When CdHgZnTe3 (space group P3m1) (+0.8% uniaxial strain parallel to [11-20]) is calculated with PET-OMAD-S (machine-learned potential), the ΔE vs. the undeformed cell is 0.266 meV per atom and the tension-positive uniaxial stress is 0.326 GPa.